Simulation summary

orthorhombic Br<sub>3</sub>OP (Pnma); r2SCAN+rVV10; EFG V<sub>zz</sub> (P) -6.49 ×10²¹ V/m²; EFG asymmetry parameter η at the P site 0.04; EFG V<sub>zz</sub> (O) 7.47 ×10²¹ V/m²; EFG asymmetry parameter η at the O site 0.07; absolute value of eQV_zz/h at the oxygen nucleus 4.63 MHz; frequency of the uppermost O NQR line 1.39 MHz
orthorhombic iron tin phosphide Fe<sub>2</sub>SnP (Pmmn); r²SCAN; EFG V<sub>zz</sub> (Fe) -5.04 ×10²¹ V/m²; EFG asymmetry parameter η at the Fe site 0.36; EFG V<sub>zz</sub> (Sn) -11.5 ×10²¹ V/m²; EFG asymmetry parameter η at the Sn site 0.23; EFG V<sub>zz</sub> (P) 1.05 ×10²¹ V/m²; EFG asymmetry parameter η at the P site 0.78